DFT results

MACE-MPA-0 (machine-learned potential) predicts that triclinic Sn2Ti2TeS3Se4 (P1) has a K0 of 8 GPa.
DFT (r2SCAN) predicts that BaSrHgAs2 (Cmc21) has a conduction-band effective mass of 0.12 mₑ.
EAM (force field) gives cubic Al2Pd (Fm-3m) a lowest ω_opt(Γ) (< 0 if imaginary) of 206.1 cm-1.
hybrid DFT (HSE06) predicts that rhombohedral AuBa2Si (R3m) has a DOS within ~0.2 eV of EF of 0.531 states/eV per atom and an avg. Fermi velocity vF of 3.910 10⁵ m/s.
hybrid DFT (HSE06) gives ZrGeO4 (I41md) (on the lattice of ZrPbO4) a calculated energy band gap of 2.58 eV.
r²SCAN+rVV10 predicts that trigonal VHf2S3Se3 (P3m1) (using the Hf2SnS3Se3 cell parameters) has a calculated energy band gap of 0.00 eV.
DFT (r2SCAN) gives trigonal Sn3Mg3S4Se2 (P3m1) a lowest ω_opt(Γ) (< 0 if imaginary) of 39.56 cm-1.
DFT (r2SCAN) gives Cu4Cd2SiGeS8 (Pm) a calculated energy band gap of 1.07 eV.